{"compound": "individual Mo ad-atom on Mo(110) whose topmost layer has one in four atoms replaced by Ge", "method": "transition-state theory on PBEsol with r2SCAN+rVV10's prefactor", "remark": "not checked against measurements; the added element's arrangement is assumed; the prefactor is assumed, and may be tenfold off", "adatom-surface atom exchange rate per path at 25 °C [s⁻¹]": 2000, "adatom-surface atom exchange rate per path at 100 °C [s⁻¹]": 120000, "adatom-surface atom exchange rate per path at 250 °C [s⁻¹]": 1.4e+07, "adatom-surface atom exchange rate per path at 400 °C [s⁻¹]": 1.9e+08}
{"compound": "Sb adatom on Cu(100)", "method": "transition-state theory on PBEsol with r2SCAN+rVV10's prefactor", "remark": "the same calculation in r2SCAN+rVV10 missed its lab check on barriers; the prefactor is assumed, and may be tenfold off", "adatom-surface atom exchange rate per path at 25 °C [s⁻¹]": 0.00010, "adatom-surface atom exchange rate per path at 100 °C [s⁻¹]": 0.21, "adatom-surface atom exchange rate per path at 250 °C [s⁻¹]": 1200, "adatom-surface atom exchange rate per path at 400 °C [s⁻¹]": 140000}
{"compound": "single Ru adatom on W(110) with Mg in a quarter of its top layer", "method": "transition-state theory on r2SCAN+rVV10", "remark": "not checked against measurements; the added element's arrangement is assumed; the prefactor is assumed, and may be tenfold off", "adatom-surface atom exchange rate per path at 25 °C [s⁻¹]": 1.3e-22, "adatom-surface atom exchange rate per path at 100 °C [s⁻¹]": 1.1e-15, "adatom-surface atom exchange rate per path at 250 °C [s⁻¹]": 8.7e-08, "adatom-surface atom exchange rate per path at 400 °C [s⁻¹]": 0.0021}
{"compound": "Mo adatom on Ru(101̄0)", "method": "transition-state theory on RPBE with PBEsol's prefactor", "remark": "the same calculation in r2SCAN+rVV10 missed its lab check on barriers; the program warned about an electronic state; the slab's magnetism may be an artefact; the prefactor is assumed, and may be tenfold off", "adatom-surface atom exchange rate per path at 25 °C [s⁻¹]": 2.1e-13, "adatom-surface atom exchange rate per path at 100 °C [s⁻¹]": 2.4e-08, "adatom-surface atom exchange rate per path at 250 °C [s⁻¹]": 0.015, "adatom-surface atom exchange rate per path at 400 °C [s⁻¹]": 24}